crystal; theory; remark; pressure [GPa]
non-crystalline Si0.14C0.58H0.28 (ρ = 1.901 g/cm³); r2SCAN+rVV10; a learned potential made the glass; -0.4
non-crystalline Si0.18C0.51H0.31 (ρ = 1.798 g/cm³); r2SCAN+rVV10; a learned potential made the glass; 0.2
amorphous C89H11 at 3.221 g/cm³; r2SCAN+rVV10; "a learned potential made the glass; the glass is under strong stress"; 22.0
amorphous Si42N35H23 at 2.465 g/cm³; r2SCAN+rVV10; a learned potential made the glass; 1.2
non-crystalline C85B15 (ρ = 3.274 g/cm³); r2SCAN+rVV10; "a learned potential made the glass; the glass is under strong stress"; 25.4
non-crystalline C0.53H0.47 (ρ = 1.947 g/cm³); r2SCAN+rVV10; "a learned potential made the glass; the glass is under strong stress"; 13.8
non-crystalline C54Si46 (ρ = 2.310 g/cm³); r2SCAN+rVV10; a learned potential made the glass; -9.9
non-crystalline Si0.09C0.54H0.37 (ρ = 2.378 g/cm³); r2SCAN+rVV10; "a learned potential made the glass; the glass is under strong stress"; 15.3
non-crystalline Si0.25C0.42N0.28H0.05 (ρ = 2.903 g/cm³); r2SCAN+rVV10; "a learned potential made the glass; the alloy has partly unmixed"; 4.3